First-principles data

We ran LAK on r2SCAN geometries on an O atom (bonded to 2 In, 1 Ga and 1 Zn; 2.63 Å from the defect) at an O vacancy (charge +2; the missing O was bonded to 1 In, 1 Ga and 2 Zn; nearest metals Zn at 1.7 Å, In at 2.3 Å, Ga at 2.5 Å, Zn at 3.1 Å and Zn at 3.3 Å) in amorphous In-Ga-Zn oxide (In:Ga:Zn = 1:1:2) (remark: such values missed their lab check; a learned potential made the glass; includes a lasting rearrangement of the glass) and found that its ¹⁷O QCC (C_Q) is 4.11 MHz.
We ran LAK on r2SCAN geometries on an O atom (bonded to 3 In and 1 Zn; 3.74 Å from the defect) at interstitial H (charge -1; as a hydroxyl; nearest metals Zn at 2.1 Å, In at 2.5 Å, In at 2.5 Å, In at 2.6 Å and In at 3.2 Å) in non-crystalline In-Zn oxide of metal composition In:Zn = 5:1 (remark: such values missed their lab check; a learned potential made the glass; it may ionize in a larger cell; metals trap two of the electrons, and in HSE06 such forms are almost never as stable as charge +1) and found that its ¹⁷O QCC (C_Q) is -2.85 MHz.
When an O atom (bonded to 3 Ga; 2.58 Å from the defect) at an O vacancy holding two H (charge +2; as one H on metal and a hydroxyl; the missing O was bonded to 2 In, 1 Ga and 1 Zn; nearest metals Zn at 2.0 Å, Ga at 2.1 Å, In at 2.5 Å, In at 2.9 Å and Ga at 3.2 Å) in amorphous oxide with a metal composition of In:Ga:Zn = 1:2:1 is calculated with r2SCAN (remark: such values missed their lab check; a learned potential made the glass), the ¹⁷O QCC (C_Q) is 5.35 MHz and the ηQ is 0.04.
We ran HSE06 on r2SCAN geometries on an O atom (bonded to 1 In and 2 Ga at 1.81 to 2.19 Å) in non-crystalline In-Ga oxide of metal composition In:Ga = 1:1 (defect-free, quenched sample 3) (remark: such values missed their lab check; a learned potential made the glass) and found that its ¹⁷O QCC (C_Q) is 5.36 MHz.
We ran LAK on r2SCAN geometries on an O atom (bonded to 1 Ga and 2 Zn at 1.82 to 1.94 Å) in non-crystalline Ga-Zn oxide of metal composition Ga:Zn = 1:2 (defect-free, quenched sample 1) (remark: such values missed their lab check; a learned potential made the glass; the sign means little, as η is near 1) and found that its ¹⁷O QCC (C_Q) is -4.60 MHz.
When an O atom (bonded to 3 In and 1 Zn; 3.73 Å from the defect) at an O vacancy holding one H (charge +1; as H on metal; the missing O was bonded to 3 In and 1 Zn; nearest metals Zn at 2.2 Å, In at 2.2 Å, In at 2.3 Å, In at 2.3 Å and Zn at 3.4 Å) in non-crystalline In-Zn oxide of metal composition In:Zn = 2:1 is calculated with LAK on r2SCAN geometries (remark: such values missed their lab check; a learned potential made the glass; the sign means little, as η is near 1), the ¹⁷O QCC (C_Q) is -1.03 MHz.
When an O atom (bonded to 4 In at 2.10 to 2.29 Å) in amorphous oxide with a metal composition of In:Ga:Zn = 10:1:1 (defect-free, quenched sample 2) is calculated with r2SCAN with semicore states (remark: such values missed their lab check; a learned potential made the glass), the ¹⁷O QCC (C_Q) is -2.00 MHz.
When an O atom (bonded to 1 In and 2 Ga at 1.87 to 2.20 Å) in a-InGaZnO4 (low density, 5.53 g/cc) (defect-free, quenched sample 6) is calculated with r2SCAN (remark: such values missed their lab check; a learned potential made the glass), the ¹⁷O QCC (C_Q) is 6.07 MHz and the ηQ is 0.51.
We ran HSE06 on r2SCAN geometries on an O atom (bonded to 1 In, 1 Ga and 2 Zn; 2.94 Å from the defect) at interstitial H (charge -1; as H on metal; nearest metals Zn at 1.6 Å, Ga at 2.2 Å, Zn at 2.7 Å, Ga at 2.9 Å and In at 3.0 Å) in amorphous oxide with a metal composition of In:Ga:Zn = 1:3:2 (remark: such values missed their lab check; a learned potential made the glass; usually not the lowest form at this charge) and found that its ¹⁷O QCC (C_Q) is 2.91 MHz.
When an O atom (bonded to 1 In and 2 Ga; 3.40 Å from the defect) at interstitial H (charge -1; as a hydroxyl; nearest metals Zn at 2.3 Å, Ga at 2.4 Å, Ga at 2.4 Å, In at 2.8 Å and In at 2.9 Å) in amorphous oxide with a metal composition of In:Ga:Zn = 2:2:1 is calculated with LAK on r2SCAN geometries (remark: such values missed their lab check; a learned potential made the glass; it may ionize in a larger cell; metals trap two of the electrons, and in HSE06 such forms are almost never as stable as charge +1), the ¹⁷O QCC (C_Q) is 4.48 MHz.
We ran r2SCAN on an O atom (bonded to 1 In and 3 Zn; 3.90 Å from the defect) at interstitial H (charge +1; as a hydroxyl; nearest metals Zn at 2.3 Å, Zn at 2.3 Å, Zn at 2.7 Å, Zn at 2.7 Å and Ga at 2.8 Å) in amorphous In-Ga-Zn oxide (In:Ga:Zn = 2:1:3) (remark: such values missed their lab check; a learned potential made the glass) and found that its ¹⁷O QCC (C_Q) is -2.18 MHz and its ηQ is 0.14.
We ran LAK on r2SCAN geometries on an O atom (bonded to 1 In, 1 Ga and 1 Zn; 2.63 Å from the defect) at an O vacancy holding one H (charge +1; as H on metal; the missing O was bonded to 3 In; nearest metals In at 2.0 Å, In at 2.2 Å, In at 2.2 Å, Ga at 3.0 Å and Zn at 3.1 Å) in amorphous oxide with a metal composition of In:Ga:Zn = 4:2:3 (remark: such values missed their lab check; a learned potential made the glass; the sign means little, as η is near 1) and found that its ¹⁷O QCC (C_Q) is -5.13 MHz.